Calculated properties

[HSE06 on r2SCAN geometries] amorphous In-Ga-Zn oxide (In:Ga:Zn = 2:2:1), H atom (of a hydroxyl; nearest O at 0.975 and 2.08 Å; its O has Zn at 2.00 Å (which has 4 O), Ga at 2.01 Å (6 O), In at 2.31 Å (6 O)) at interstitial H (charge -1; as a hydroxyl; nearest metals Ga at 2.4 Å, In at 2.4 Å, Zn at 2.5 Å, Zn at 2.7 Å and In at 3.1 Å) (remark: such values missed their lab check, which had only other elements; a learned potential made the glass; metals trap two of the electrons, and in HSE06 such forms are almost never as stable as charge +1; includes a lasting rearrangement of the glass): quadrupole coupling C_Q of ²H = 0.266 MHz, field-gradient asymmetry η = 0.02
[ωB97X-D3(BJ)] reactant complex of the gas-phase reaction Ru(C2H5)Cp(CO) + Si(OH)(OSiH3)3 → RuH(OSi(OSiH3)3)(C2H5)Cp(CO), singlet; second reactant: a molecular model of a lone silanol; surface modeled: silica: H-O distance (bond that the reaction breaks) = 0.98 Å, H-O Mayer bond order (bond that the reaction breaks) = 0.86, Ru-H distance (bond that the reaction forms) = 2.53 Å, Ru-H Mayer bond order (bond that the reaction forms) = 0.04, Ru-O distance (bond that the reaction forms) = 3.48 Å, Ru-O Mayer bond order (bond that the reaction forms) = 0.00
[r2SCAN+rVV10 with HSE06 band edges] t-Te, point defect Se_Te, atoms exchanged with reservoirs of the pure elements (remark: an unsure finite-size correction; not checked against measurements): formation energy with Fermi level in mid gap = 0.01 eV, most stable charge with Fermi level in mid gap = 0.00 e
[PBEsol ΔSCF on r2SCAN+rVV10 geometries] p(2×1)-O/Mo(110) (0.5 ML, threefold hollow), S atom (bonded to H and C, and to Mo of the surface; donating an H bond to O) of intact adsorbed MeSH, 0.89 nm⁻² coverage (remark: not checked against measurements; at best metastable, as a reacted form is lower): core-level S 2p3/2 binding-energy shift (relative to S bonded to H and C in gaseous MeSH, after adding the adsorbate-free surface's work function) = -0.60 eV
[B2GP-PLYP-D3(BJ)//ωB97X-D3(BJ)] gas-phase dissociative electron attachment e⁻ + TiF4(SMe2) → TiF3(SMe2) + F⁻ (remark: not checked against measurements): thermochemical threshold energy at 0 K = 2.07 eV
[rev-vdW-DF2] CH₃CH₂CH₂C/TiN(100) with mixed N/Ti termination: net Bader charge on the adsorbate = -0.26 e, work function change on adsorption (one adsorbate per 1.07 nm²) = -0.04 eV, highest harmonic wavenumber of the adsorbate = 3008 cm-1
[r2SCAN meta-GGA] B2 NiAl (Pm3̄m), point defect Ru_Al (remark: not checked against measurements): isotropic principal value of the elastic dipole (positive if it expands the crystal) = 1.7 eV
[ωB97M(2)//PBE0-D3(BJ)] gas-phase reaction SnMe3(SMe) → SnMe3 + SMe (remark: not checked against measurements): bond dissociation enthalpy at 298 K = 303.3 kJ/mol
[r2SCAN + SOC + Boltzmann transport with a constant mean free path] Y2MgGe2 (P4/mbm), r2SCAN structure (remark: the same calculation in r2SCAN missed its lab check): ordinary weak-field Hall coefficient at 295 K (negative if electron-like) (field along a) = -3.26 ×10⁻¹⁰ m³/C, ordinary weak-field Hall coefficient at 295 K (negative if electron-like) (field along c) = 19.1 ×10⁻¹⁰ m³/C, ordinary weak-field Hall coefficient at 295 K (negative if electron-like) (averaged over directions) = 4.20 ×10⁻¹⁰ m³/C
[HSE06 on r2SCAN geometries] a-InGaZnO₄ (cooling rate 3 K/ps), Zn atom (neighbours O at 1.88, 1.91, 1.92 and 2.07 Å; nearest metal Zn at 2.89 Å; 2.64 Å from the defect) at an O vacancy (charge +1; the missing O was bonded to 1 In, 1 Ga and 2 Zn; nearest metals In at 1.7 Å, Ga at 2.0 Å, Zn at 2.3 Å, Zn at 2.6 Å and Ga at 3.5 Å) (remark: a learned potential made the glass; this form is never the stable one in HSE06): net s spin on the atom (in its PAW sphere) = -0.001 electrons, net p spin on the atom (in its PAW sphere) = -0.001 electrons, net d spin on the atom (in its PAW sphere) = 0.004 electrons
[ωB97M(2)//PBE0-D3(BJ)] gas-phase reaction [V(OH)4]2 → 2 V(OH)4 (remark: not checked against measurements; a ground state's spin is unsure): dissociation enthalpy at 298 K = 100.6 kJ/mol
[DD-PBE0 on HSE06 geometries] Si-I, point defect Reᵢ, charge -1, spin 1, about Td symmetry, nucleus: Si with 4 Si at 2.31 to 2.35 Å, 4.76 Å from the atom with the most spin, mean of 4 alike (remark: sensitive to the k-mesh): net spin on the atom (in its Voronoi cell) = 0.015 electrons
[LAK on r2SCAN geometries] amorphous multicomponent oxide with In, Ga and Zn cations in a mole ratio of 1:1:2, O atom (bonded to 1 In, 1 Ga and 1 Zn; 3.11 Å from the defect) at an O vacancy (charge 0; the missing O was bonded to 2 In and 2 Zn; nearest metals Zn at 1.7 Å, In at 2.2 Å, In at 2.6 Å, Zn at 3.0 Å and Ga at 3.1 Å) (remark: such values missed their lab check; a learned potential made the glass): quadrupole coupling C_Q of ¹⁷O = 3.74 MHz
[CCSD(T)//PBE0-D3(BJ)] gas-phase reaction TiCp2F2 → TiCp2F + F: bond dissociation enthalpy at 298 K = 464.2 kJ/mol
[ωB97M-V/SMD//B3LYP-D4] the aqueous cleavage of the In-N bond of In(OH)2(H2O)-NHIn(OH)2(H2O) (a cluster model of InN) by water, 3 further explicit waters, in pure water, hydrolysis (remark: this method missed its lab check; includes the metal's uptake of water; the metal may hold too few waters; forms with a further bridge, which can be much lower, were left out): electronic energy of the reactant complex relative to the separated reactants = -92.2 kJ/mol, electronic energy of the transition state relative to the separated reactants (In-N breaks) = -31.1 kJ/mol, electronic energy of the product complex relative to the separated reactants = -90.1 kJ/mol
[r2SCAN meta-GGA] H interstitial near the amorphous Al₂O₃/amorphous In₃GaZn₂O₈ interface, d = 0.5 Å from interface 1 into a-In₃GaZn₂O₈, bonding: 1 O (q = +1), 1 Ga + 1 Zn (q = -1) (remark: one site in one model; one charge is only metastable; the same calculation in HSE06 missed its lab check): transition level above valence band of amorphous In3GaZn2O8 (+1/0) = 4.67 eV, transition level above valence band of amorphous In3GaZn2O8 (+1/-1) = 2.94 eV, transition level above valence band of amorphous In3GaZn2O8 (0/-1) = 1.20 eV
[r2SCAN+rVV10] phosphorus atom replacing selenium in a free-standing 1T-PtSe₂ monolayer: most stable charge with Fermi level in mid gap = 0.00 e
[HSE06 hybrid DFT] SiO2 on Si(001) under 1.5% biaxial tension, Si atom (bonded to 4 O at 1.62 to 1.63 Å; 5.8 Å into the amorphous SiO2 from the interface) in a stack (remark: one small model of the interface): intrinsic-atomic-orbital (IAO) charge of Si (ground state) = 1.85 e
[HSE06 hybrid DFT] InSb-I, point defect Znᵢ, atoms exchanged with reservoirs of the pure elements (remark: an unsure finite-size correction; a lower state may be missing; not checked against measurements): formation energy with Fermi level in mid gap = 1.26 eV, most stable charge with Fermi level in mid gap = 2 e, formation energy with Fermi level at valence band top (charge +2) = 0.90 eV, formation energy with Fermi level at valence band top (charge +1) = 1.08 eV
[scalar-relativistic ωB97M-V] single gas-phase pair of neutral Mn and Ta atoms, vs. Ecm, classical scattering on the repulsive part of V(r), lowest state found (remark: not checked against measurements): momentum-transfer cross section (at 100 eV) = 3.78 Å², momentum-transfer cross section (at 300 eV) = 2.54 Å², momentum-transfer cross section (at 1000 eV) = 1.50 Å², momentum-transfer cross section (at 3000 eV) = 0.831 Å²
[HSE06 on r2SCAN geometries] In-Ga-O in the amorphous phase (In:Ga at. ratio 1:1), O atom (bonded to 1 In and 2 Ga; to 2 In and 2 Ga without the defect; 2.78 Å from the defect) at an O vacancy holding one H (charge -1; as H on metal; the missing O was bonded to 1 In and 2 Ga; nearest metals In at 1.5 Å, Ga at 1.7 Å, Ga at 2.7 Å, Ga at 3.5 Å and In at 3.7 Å) (remark: such values missed their lab check; a learned potential made the glass; metals trap two of the electrons, and in HSE06 such forms are almost never as stable as charge +1): quadrupole coupling C_Q of ¹⁷O = 6.38 MHz
[a mean-field microkinetic model on r2SCAN+rVV10//rev-vdW-DF2 (worse than guessing on published processes)] CoAl thermal ALD (Co(Me-amd)2/purge/Al(CH₃)₃/purge/H₂/purge) on CoAl(110) with mixed Al/Co termination, doses: 10 Pa for 2 s then 100 Pa for 10 s then 100 Pa for 10 s, with 5 s purges, Me-amd: N,N'-dimethylacetamidinate (remark: this model missed its lab check; the model has no sink for the precursor's carbon, so any that stays limits growth; the precursor may be bound too weakly, as this method favours another spin; the slab's lower magnetic state isn't used; growth, off the film's composition, with solid Al4C3 favoured; the co-reactant alone keeps depositing its own metal): net Al growth per cycle (400 °C) = 27 atoms/nm², net Co growth per cycle (400 °C) = 3.4 atoms/nm²
[DD-PBE0 on HSE06 geometries] 4H-SiC (P63mc), F on C's site, 4H polytype, charge +2, spin 1/2, on the quasi-cubic site of C, about Cs symmetry, nucleus: Si with 4 C at 1.87 to 1.91 Å, 2.88 Å from the atom with the most spin, mean of 2 alike (remark: this charge is never the stable one): net spin on the atom (in its Voronoi cell) = 0.016 electrons
[DFT (PBEsol)] rutile TiO₂, (100) film at +1% biaxial strain, space group Pnn2, the ideal rutile cell's axes (remark: the same calculation in PBEsol on the r2SCAN+rVV10 structure missed its lab check): optical permittivity along a = 7.26, optical permittivity along b = 7.42, optical permittivity along c = 8.63
[ωB97X-D3(BJ)] gaseous ZrClI⁻, doublet, anion of: chloroiodozirconium (remark: a ground state's spin is unsure): zero-point energy = 0.037 eV
[LAK on r2SCAN geometries] amorphous In-Ga oxide (In:Ga = 1:2), Ga atom (bonded to 5 O; to 4 O without the defect; 3.44 Å from the defect) at an O vacancy holding one H (charge +1; as H on metal; the missing O was bonded to 2 In and 2 Ga; nearest metals Ga at 1.8 Å, Ga at 2.2 Å, In at 2.3 Å, In at 2.7 Å and Ga at 3.5 Å) (remark: such values missed their lab check; a learned potential made the glass; includes a lasting rearrangement of the glass): quadrupole coupling C_Q of ⁷¹Ga = -18.7 MHz
[HSE06-D3//r2SCAN+rVV10] adsorbed HF on amorphous HfO₂ at an OH coverage of 6.7 groups per nm², 0.84 intact molecules per nm² (remark: not checked against measurements; partly dissociated, with a bond stretched by over 18%; one small patch, and a learned potential made the glass; at best metastable, as a reacted form is lower in r2SCAN+rVV10): adsorption energy (negative if bound) = -0.95 eV
[LDA on r2SCAN+rVV10 geometries] tetragonal (P4mm) BaTiO₃(001) sandwiched between SrO-terminated SrRuO₃(001) electrodes under short-circuit conditions, abrupt interfaces, cubic perovskite SrRuO₃ strained to match a single-domain, TiO₂-terminated film of 17 cation planes, biaxial film strain -0.6% (remark: not checked against measurements; sensitive to spin; a band edge may be pinned at the Fermi level): out-of-plane electric field in the film (negative if it opposes the polarization) = -2.5 MV/cm
[r2SCAN meta-GGA] amorphous In₂O₃, O atom (bonded to 4 In; 2.82 Å from the defect) at interstitial H (charge -1; as H on metal; nearest metals In at 1.8 Å, In at 1.9 Å, In at 3.2 Å, In at 3.3 Å and In at 3.4 Å) (remark: such values missed their lab check; a learned potential made the glass; usually not the lowest form at this charge; includes a lasting rearrangement of the glass): quadrupole coupling C_Q of ¹⁷O = 3.78 MHz, field-gradient asymmetry η = 0.55
[DD-PBE0] Cl on O's site in amorphous Ga-Zn oxide (Ga:Zn = 2:1), at an O site originally bonded to Ga at 1.84 Å, Ga at 1.88 Å, Zn at 1.96 Å (remark: a learned potential made the glass; not checked against measurements; one site in one model; includes a lasting rearrangement of the glass): transition level below conduction band (+1/-1) = 0.24 eV
[r2SCAN ΔSCF on r2SCAN+rVV10 geometries] clean (0001)-oriented α-Al₂O₃ surface, W atom (in F4W; bonded to 4 F, and to 3 O of the surface) of reacted WF6 (split into F4W (on Al and O) and 2 × F (on Al)), 0.73 nm⁻² coverage (remark: its lab check passed, but had no case like this; its calibration, in a metal, may not carry over; other products may be lower; less sure, as electrons probably drifted into a level that the hole pulls down; functionals disagree widely; less sure for a transition metal in a compound): core-level W 4f7/2 binding energy (from the vacuum level of the adsorbate-free surface, calibrated to one measured line) = 42.30 eV
[r2SCAN+rVV10] HfCl4 adsorbed on amorphous Si2N2O with 1.7 NH2, 3.4 OH and 3.4 NH per nm², coverage 0.85 per nm², intact (remark: not checked against measurements; one small patch, and a learned potential made the glass; the surface is metastable, as it has a lower form): adsorption energy (negative if bound) = -1.81 eV